* Mg2Br3I in P-6m2: PET-MAD-S 1.6 (machine-learned potential) wavenumber of the lowest-lying optical phonon at the Brillouin zone centre (negative if imaginary) 29.06 cm⁻¹